First-principles data

Compound; Symmetry; Case; Functional; Remark; Reduction of the lattice thermal conductivity at 300 K [%]; Added thermal resistivity at 300 K [m K/kW]
3C-SiC; F-43m; beryllium incorporated on the carbon sublattice, 1×10^20 uncharged defects per cm³, each with 2 unpaired electrons; r2SCAN + T-matrix and Boltzmann transport; "this method missed its lab check; leaves out scattering by the defect's spin or reorientation; may not be converged in the phonon mesh"; 65; 3.7